Cu₂InAlTe₄ (No. 82)
functional: r²SCAN+rVV10
net magnetization: 0.00 μ_B/atom